Calculated properties

crystal; space group; system; method; result; experiment
VTaSi; P6̄2m; -; r2SCAN; "ratio of absorption cross-section to particle volume for a small sphere suspended in water at wavelengths of 400 to 700 nm 11 μm²/μm³; ratio of absorption cross-section to particle volume for a small sphere suspended in water at wavelengths of 700 to 1350 nm 2.9 μm²/μm³"; -
ZnLuRbO₃; Cmcm; -; r2SCAN; "average Bader volume of Rb 25.8 Å^3; average Bader volume of Lu 12.1 Å^3; average Bader volume of Zn 10.7 Å^3; average Bader volume of O 16.7 Å^3"; -
C24H30Cl2N2O6; P-1; -; r2SCAN+rVV10; "number of electrons in occupied 2p states per N atom 4.1; occupied N 2p band center relative to the valence band maximum -4.94 eV; number of electrons in occupied 3p states per Cl atom 5.1; occupied Cl 3p band center relative to the valence band maximum -2.67 eV"; -
BaHfSe2S; P4/mmm; -; r2SCAN+rVV10; "effective mass of conduction electrons within the a–b plane 0.17 m0; me* along c 1.4 m0"; -
V4Cr3Al; P4/mmm; -; r2SCAN; "average Bader volume of V 11.9 Å^3; average Bader volume of Cr 14.2 Å^3; average Bader volume of Al 14.1 Å^3"; -
SnCuTlCl₆; P3̄1c; -; r2SCAN+rVV10; "occupied Sn 5s band center relative to the valence band maximum -8.71 eV; number of electrons in occupied 5p states per Sn atom 1.7; number of electrons in occupied 3p states per Cl atom 5.4; occupied Cl 3p band center relative to the valence band maximum -4.13 eV"; -
AlPt₅; Cmmm; -; r2SCAN; "rigidity modulus 79.2 GPa; elastic modulus (E) 215 GPa; Poisson's ratio σ 0.36; density ρ 18.6 g/cm³; bulk modulus of elasticity 253 GPa; AU 0.43"; -
RuZrSc; Ima2; 99Ru Mössbauer spectrum; r2SCAN; "Ru isomer shift δ (vs. Ru metal) 0.28 mm/s; quadrupole coupling eQV_zz at the Ru site -1.27 mm/s; Ru-site Vzz -16.4 ×10²¹ V/m²; EFG asymmetry parameter η at the Ru site 0.04"; -
InRh₂La₂; Immm; -; r2SCAN; "average Bader volume of La 22.5 Å^3; average Bader volume of Rh 24.4 Å^3; average Bader volume of In 23.9 Å^3"; -
PuSO₇Te; P2₁/c; -; r2SCAN+rVV10; "average Bader volume of Pu 15.2 Å^3; average Bader volume of Te 17.3 Å^3; average Bader volume of S 3.5 Å^3; average Bader volume of O 13.4 Å^3"; -
Au₂Pd; I4/mmm; -; r2SCAN; "CIELAB lightness L* 81; colour parameter a* 1; CIELAB b* 4; metric chroma C*ab 4"; -
Pt4ZnSi3; Pm; -; r2SCAN; "real part of the relative permittivity at 633 nm 11; Im(ε) at 633 nm 18"; -
Nb₂Ba₅O₁₀; Cmc2₁; -; r2SCAN; "NN Nb–O separation 1.88 angstrom; NN Ba–O separation 2.48 angstrom"; -
ZnTh₂; I4/mcm; -; r2SCAN; "Th 6d partial density of states at the Fermi level per eV per Th atom 0.83; Th 5f partial density of states at the Fermi level per eV per Th atom 0.27; Zn 3d partial density of states at the Fermi level per eV per Zn atom 0.014"; -
SrMgAg2Zn2; P-3m1; -; r2SCAN; "rigidity modulus 23.5 GPa; elastic modulus (E) 61.4 GPa; Poisson's ratio σ 0.31; density ρ 5.85 g/cm³; bulk modulus of elasticity 51.5 GPa; AU 0.61"; -
Zn₃Mg₇; C2/m; -; r2SCAN; "rigidity modulus 16.7 GPa; elastic modulus (E) 44.7 GPa; Poisson's ratio σ 0.34; density ρ 3.12 g/cm³; bulk modulus of elasticity 46.3 GPa; AU 2.8"; Zn3Mg7 (amorphous): Young's modulus 35 GPa (metallic glass), density 2.92 g/cm³
V₆Li₂O₁₃; C2/m; -; r2SCAN+U; "ε2^inter(3 eV) 1.1; ε2^inter(5 eV) 6.1"; -
Ca2Ni3ZnAs4; P-4m2; -; r2SCAN; "real part of the relative permittivity at 633 nm -0.04; Im(ε) at 633 nm 6.5"; -
Ta4NiB; P4/mcc; -; r2SCAN; "rigidity modulus 140 GPa; elastic modulus (E) 352 GPa; Poisson's ratio σ 0.26; density ρ 15.2 g/cm³; bulk modulus of elasticity 243 GPa; AU 0.05"; -
LiCoInF6; P42nm; -; r2SCAN+U; mean Co spin magnetic moment including the spin polarization it induces 3 μ_B; -
Cr₂Ti₂C₃; C2/m; -; r2SCAN; "number of electrons in occupied 3d states per Ti atom 2.8; DOS-weighted average of E − EF over occupied Ti 3d states -3.03 eV; number of electrons in occupied 3d states per Cr atom 5.0; DOS-weighted average of E − EF over occupied Cr 3d states -2.68 eV; number of electrons in occupied 2p states per C atom 3.3; DOS-weighted average of E − EF over occupied C 2p states -4.07 eV"; -
MoZr₂Si₂; P4/mbm; -; r2SCAN; incompressibility 172 GPa; -
Y₂Sr₂Ge₂O; I4/mmm; -; r2SCAN; "single-crystal elastic constant C11 138 GPa; single-crystal elastic constant C12 41.6 GPa; single-crystal elastic constant C13 24.2 GPa; single-crystal elastic constant C33 96.2 GPa; single-crystal elastic constant C44 35.4 GPa; single-crystal elastic constant C66 61.6 GPa"; -
FeMnNa₂F₇; Imma; -; r2SCAN+U; "ΔE_hull 24 meV/atom; density ρ 3.29 g/cm³"; -